Computed values

Q: What does r²SCAN+rVV10 give for non-polar orthorhombic HfO2 (space group Pbcn) (in-plane lattice fixed to the polar phase's (011) plane at +1% biaxial strain, most stable orientation of this phase)?
A: The Q_Bader(Hf), mean is 2.74 e and the Q_Bader(O), mean is -1.37 e.

Task: estimate the DFT (r2SCAN) result for a Zn atom (neighbours O at 1.92, 2.07, 2.07, 2.09 and 2.12 Å; nearest metal Zn at 3.02 Å; 4.39 Å from the defect) at interstitial H (charge 0; as H on metal; nearest metals Zn at 1.8 Å, Ga at 2.0 Å, Zn at 2.7 Å, In at 3.1 Å and Ga at 3.1 Å) in amorphous InGaZnO4 (cooled at 270 K/ps) (remark: a learned potential made the glass; the structure isn't a minimum in HSE06; this form is never the stable one in HSE06).
Answer: s-orbital spin population in the atom's PAW sphere -0.001 electrons, α minus β p-electron population in the atom's PAW sphere 0.001 electrons and d spin density integrated over the atom's PAW sphere 0.006 electrons

Q: What does TASK give for V_O near the interface of m-HfO2 (001) over amorphous SiO2 (m-HfO2, 2.6 Å from interface 2, 4×Hf coordination) (remark: one site in one model; shallow levels aren't counted)?
A: The stable charge q for E_F at the VBM of monoclinic HfO2 is 2 e and the stable charge state for a Fermi level at the conduction band bottom of monoclinic HfO2 is 0.00 e.

Task: estimate the hybrid DFT (HSE06) result for O_ad on free-standing ML GaSe (remark: the same atoms are lower as another defect; not checked against measurements).
Answer: binding energy of the free neutral atom to the sheet (positive if bound) 2.74 eV

Q: What does harmonic transition-state theory on rev-vdW-DF2 give for the reaction MoH2Cp2* → MoHCp2* + H* on Mo(321) (remark: this method missed its lab check on barriers; the barrier may be too low, as DFT didn't follow the whole path; it probably has a faster way to split)?
A: The log₁₀ of the forward rate constant k_f (s⁻¹) at 200 °C is 12.9, the log₁₀ of the forward rate constant k_f (s⁻¹) at 300 °C is 12.9, the log₁₀ of the forward rate constant k_f (s⁻¹) at 400 °C is 12.9, the lg(k_rev/s⁻¹) at 300 °C, site-normalised, unit coverages is 2.7 and the common logarithm of the reaction probability per molecule striking the surface from the gas at 300 °C is 0.0.

Q: What does r²SCAN+rVV10//rev-vdW-DF2 give for the reaction CNH2* → NH2* + C* on Cu(111) (remark: not checked against measurements)?
A: The reaction energy E_rxn, non-interacting separate adsorbates is 1.38 eV.

Q: What does r²SCAN+rVV10 give for P42/nmc tetragonal ZrO2 containing 12.5% gallium and 12.5% niobium on the metal sites (fully relaxed Zr24Ga4Nb4O64 supercell, one special quasi-random structure) (remark: the tetragonal cell is distorted, and is tetragonal only on average)?
A: The Q_Bader(Ga), mean is 2.01 e, the Q_Bader(Zr), mean is 2.69 e, the Q_Bader(Nb), mean is 2.87 e and the Q_Bader(O), mean is -1.31 e.

Q: What does LAK + a wind-force scattering model give for the jump of one host Pd atom into a neighboring Pd vacancy in Pd2Al3 (P-3m1) (2.93 Å jump with fractional vector 0.33, 0.67, -0.31) (remark: the same calculation in r2SCAN missed its lab check; its sign is often wrong in transition metals)?
A: The electromigration wind-force coefficient K, Z*_wind × ρ, with j parallel to the jump vector (negative = force in the direction of electron flow) is -285 μΩ·cm.

Q: What does ωB97X-D3(BJ) give for gaseous ICN⁻ (doublet, anion of: cyanogen iodide)?
A: The internuclear separation R(C–I) is 2.643 angstrom, the internuclear separation R(C–N) is 1.163 angstrom and the I–C–N angle is 180 °.

Task: estimate the r²SCAN+rVV10 result for one He atom in amorphous TiO2 (at one cell's bottleneck, in a ring of 5 Ti and 5 O atoms, centred 1.63 Å from the nearest atom of the undisturbed glass, closest contact He to O 2.17 Å, at the transition state) (remark: a learned potential made the glass; bonds of the glass change).
Answer: rigid-host harmonic ω_max of the guest 610 1/cm and harmonic wavenumber ν̃ of the 2nd highest guest mode in a rigid glass matrix 360 1/cm

Task: estimate the rev-vdW-DF2 on r²SCAN+rVV10 geometries result for individual Cs atom on a free-standing graphene membrane with one C vacancy, its 3 undercoordinated neighbours replaced by N (remark: not checked against measurements; assumes that the spin changes freely).
Answer: energy barrier for passing through the monolayer from the landing site 10.97 eV

Task: estimate the ωB97X-D3(BJ) result for gaseous Rh(CH2CHCH2)2(SiCl3).
Answer: dipole moment 5.08 D

Task: estimate the LAK on r²SCAN geometries result for an In atom (bonded to 5 O; to 6 O without the defect; 3.80 Å from the defect) at an O vacancy holding two H (charge +2; as one H on metal and a hydroxyl; the missing O was bonded to 1 In and 2 Ga; nearest metals In at 1.8 Å, Ga at 1.8 Å, Ga at 2.7 Å, Ga at 2.9 Å and Ga at 3.5 Å) in amorphous InGaO_x (In/Ga = 3/1) (remark: such values missed their lab check, which had only other elements; a learned potential made the glass).
Answer: QCC C_Q for In-115 344 MHz

Q: What does hybrid DFT (HSE06) give for O vacancy in the vicinity of the a-InGaZnO4/a-SiO2 interface (2-coordinated site (all Si) in a-SiO2, 4.1 Å away from interface 1, E_F at the top of the a-InGaZnO4 valence band, μ set by molecular O2) (remark: one site in one model; not checked against measurements)?
A: The ΔH_f (q = 0) is 5.55 eV.

Q: What does CCSD(T)//ωB97X-D3(BJ) (ωB97X-V for some structures) give for the gas-phase silylation MoOCl4 + SiH4 → MoO(SiH3)Cl3 + HCl (remark: not checked against measurements; its basis overbinds saddles with such heavy atoms, so the barrier is probably too low)?
A: The activation enthalpy at 298 K relative to the separated reactants on the singlet surface is 112.9 kJ/mol.

Q: What does DFT-LDA give for a coherent, periodic (111) multilayer of perovskite-phase SrTiO3 and SrSnO3 (P21/c symmetry, 1/1 cation layers per period, zero-stress geometry, a ≤ b ≤ c in pseudocubic notation, single-domain state at constant strain and 0 K) (remark: the same calculation in r2SCAN+rVV10 missed its lab check; omits the quantum motion that keeps real SrTiO3 non-polar)?
A: The lowest principal static k-value is 24.9, the principal static dielectric constant ε_2 (ε_1 ≤ ε_2 ≤ ε_3) is 28.2 and the static dielectric constant κ along the highest-permittivity principal axis is 31.6.

Q: What does ωB97M-V/C-PCM//B3LYP-D4 give for the attack of OH⁻, accompanied by N(CH3)4⁺, that cleaves the Si–O bond of SiF3-OSi(OH)3 (a molecular model of SiO2) in water (associative reaction path, 1 M etchant as a preformed complex, 3 added explicit waters) (remark: this method missed its lab check)?
A: The Gibbs free energy barrier at 25 °C (largest rise from the reactants or any preceding minimum) is 78.4 kJ/mol and the log10 of the pseudo-first-order Eyring rate constant per bond in s⁻¹ at 25 °C and 1 mol/L preassociated etchant is -0.9.

Task: estimate the B3LYP-D4/C-PCM result for the third intermediate in the aqueous cleavage of the Ge-O bond of Ge(OH)F2-OGe(OH)3 (a cluster model of GeO2) by acid hydrolysis with H3O⁺ (3 further explicit waters, etchant at 1 mol/L, associative path; at this point: adduct).
Answer: Ge–O distance to the leaving group 1.950 angstrom

Task: estimate the DFT-LDA result for a bilayer of α-In2Se3-type In2S3 (fourfold side down) on α-In2Se3-type In2S3 (fourfold side up) midway between AcBbA BcCaB and AcBbA CaAbC stacking (site letters run upward, cations lowercase and anions uppercase, external field D/ε0 measured along the upward surface normal, nuclei fixed) (remark: not checked against measurements).
Answer: energy relative to AcBbA BcCaB stacking at -2 V/nm 20.38 meV per unit cell, energy relative to AcBbA BcCaB stacking at -1 V/nm 20.49 meV per unit cell, energy relative to AcBbA BcCaB stacking at -0.4 V/nm 20.55 meV per unit cell, energy relative to AcBbA BcCaB stacking at 0 V/nm 20.57 meV per unit cell, energy relative to AcBbA BcCaB stacking at 0.4 V/nm 20.60 meV per unit cell and energy relative to AcBbA BcCaB stacking at 1 V/nm 20.62 meV per unit cell

Q: What does harmonic transition-state theory on rev-vdW-DF2 give for CH3CH2CH3* dissociation to CH3CH2CH2* + H* on the RhAl(110) surface exposing both Al and Rh (remark: this method missed its lab check on barriers)?
A: The log₁₀ of the forward rate constant k_f (s⁻¹) at 200 °C is 4.6, the log₁₀ of the forward rate constant k_f (s⁻¹) at 300 °C is 5.9, the log₁₀ of the forward rate constant k_f (s⁻¹) at 400 °C is 6.8, the lg(k_rev/s⁻¹) at 300 °C, site-normalised, unit coverages is 8.3 and the common logarithm of the reaction probability per molecule striking the surface from the gas at 300 °C is -6.2.

Q: What does DFT (r2SCAN) give for Sc-doped wurtzite AlN with Sc on 25% of cation sites ((0001) film biaxially strained by +1%, one Al36Sc12N48 SQS, P reversal in 48 f.u., lowest path found, path unconstrained) (remark: not checked against measurements)?
A: The polarisation switching barrier is 69.3 meV per formula unit.

Task: estimate the DFT (r2SCAN) result for NiAl (No. 221) (relaxed [111] tensile loading at a fixed hydrostatic pressure of 4 GPa, with the pressurized crystal as the stress and strain reference).
Answer: interatomic distance of the most elongated Ni-Al neighbor pair at 0% strain in tension 2.460 angstrom, interatomic distance of the most elongated Ni-Al neighbor pair at 1% strain in tension 2.484 angstrom, interatomic distance of the most elongated Ni-Al neighbor pair at 2.5% strain in tension 2.521 angstrom, interatomic distance of the most elongated Ni-Al neighbor pair at 5% strain in tension 2.583 angstrom, interatomic distance of the most elongated Ni-Al neighbor pair at 7.5% strain in tension 2.644 angstrom and interatomic distance of the most elongated Ni-Al neighbor pair at 10% strain in tension 2.706 angstrom

Q: What does CCSD(T)//ωB97X-D3(BJ) give for the gas-phase dissociative ionization e⁻ + CoOBr2 → CoOBr + Br⁺ + 2 e⁻ (remark: not checked against measurements; some of this molecule's thresholds have a large triples correction)?
A: The 0 K thermochemical threshold energy is 13.05 eV.

Q: What does transition-state theory on PBEsol with r²SCAN+rVV10's prefactor give for a single adatom of Cu on W(110) with one quarter of its top-layer sites taken by Sb (remark: not checked against measurements; the added element's arrangement is assumed; the prefactor is assumed, and may be tenfold off)?
A: The surface exchange rate per path for the adatom at 25 °C is 0.00025 s⁻¹, the surface exchange rate per path for the adatom at 100 °C is 0.43 s⁻¹, the surface exchange rate per path for the adatom at 250 °C is 2100 s⁻¹ and the surface exchange rate per path for the adatom at 400 °C is 240000 s⁻¹.

Task: estimate the HSE06 at r²SCAN's lattice result for a pair made of a substitutional tellurium impurity and an interstitial nitrogen atom in diamond cubic Si (defect charge +1, Cs point symmetry).
Answer: average distance between the defect N and its 3 neighbouring Si atoms in a supercell of 64 lattice sites sampled at a single k-point 1.728 angstrom

Q: What does DFT (r2SCAN) give for an In atom (bonded to 6 O; 2.64 Å from the defect) at interstitial H (charge -1; as a hydroxyl; nearest metals Ga at 2.3 Å, In at 2.6 Å, Ga at 2.7 Å, In at 3.0 Å and Ga at 3.5 Å) in amorphous InGaO_x (In/Ga = 2/1) (remark: such values missed their lab check, which had only other elements; a learned potential made the glass; it may ionize in a larger cell; metals trap two of the electrons, and in HSE06 such forms are almost never as stable as charge +1; includes a lasting rearrangement of the glass)?
A: The QCC C_Q for In-115 is 130 MHz and the EFG asymmetry parameter η is 0.79.

Q: What does RPBE on r²SCAN geometries give for one impact of a neutral 25 eV Ar atom on rearranged form of amorphous SiO2 with F (incident along the normal, on a line that passes 0.56 Å from F 1.4 Å below the top and 0.92 Å from Si 2.3 Å below the top, slab at 0 K, at the moment of the greatest force on the projectile) (remark: not checked against measurements; one trajectory, not a mean; a learned potential made the glass)?
A: The potential energy relative to the slab at rest and the projectile at infinity is 8.86 eV.

Task: estimate the LC-ωPBE-D3(BJ)/SMD//B3LYP-D4 with no outer waters result for the aqueous conversion of [Sn(C2H4NO2)(OH)3(H2O)] (distorted octahedral, singlet, ligand bound by 1 amine N and 1 carboxyl O) to [Sn(C2H4NO2)(OH)3] (trigonal bipyramidal, singlet, ligand bound by 1 amine N and 1 carboxyl O) (balanced by liquid water; ligand, in any protonation state: glycinate) (remark: not checked against measurements).
Answer: ΔG°(25 °C) 16.5 kJ/mol

Task: estimate the DFT (r2SCAN) result for interstitial Mg in amorphous MgSiO3 (energetically preferred site of each cell, arithmetic mean over cells) (remark: not checked against measurements; a learned potential made the glass; a charge between them is left out, as it didn't stay on the guest).
Answer: (2+/0) defect level above the top of the valence band 3.21 eV

Q: What does r²SCAN+rVV10 give for the reaction O-H* + Mo(NtBu)2(NMe2)2 → O-Mo(NtBu)2(NMe2)* + HNMe2 (Mo(NtBu)2(NMe2)2 = bis(tert-butylimido)bis(dimethylamido)molybdenum) on amorphous MoO3, OH coverage 4.1 nm⁻² (native MoOx model) (1.46 nm² of surface per supercell) (remark: one patch of a glass that a learned potential made)?
A: The Mo–O bond length of the newly formed bond in the product is 2.00 angstrom.

Q: What does PBEsol on r²SCAN geometries give for aluminum at the molybdenum position in Mo2N (No. 141) (rich conditions defined by equilibrium with the elemental solids or by vacancy formation energies falling to zero, other intermetallic or compound phases disregarded) (remark: not checked against measurements; the host's order may not be its lowest; the perfect host can distort, which makes this less sure; may not be converged with the cell's size)?
A: The solution energy of Al under Mo-rich conditions, relative to bulk Al is -0.77 eV and the solution energy of Al under N-rich conditions, relative to bulk Al is -1.06 eV.

Q: What does r²SCAN + Kubo-Greenwood on PBEsol geometries give for amorphous solid PdAl (melt-and-quench structure, atoms held fixed) (remark: this method missed its lab check on glasses; a learned potential made the glass)?
A: The residual dc resistivity is 103 μΩ·cm.